Calculated properties

According to r2SCAN+U, K3Ni2F7 (I4/mmm) has a magnetic moment per atom of 0.00 μB per atom.
According to PBE, CeNb4Ru5 (#83) has a ΔH_f of -0.18 eV atom⁻¹.
According to PBE, Hf2Fe3Sb2 (#160) has a cell volume per atom of 16.5 Å³ per atom.
According to a test of r2SCAN's magnetic order (no splitting calculated), LiMn2CuAs2 (P4/nmm) has a mean AM spin splitting at the HSE06 level of 0.000 eV.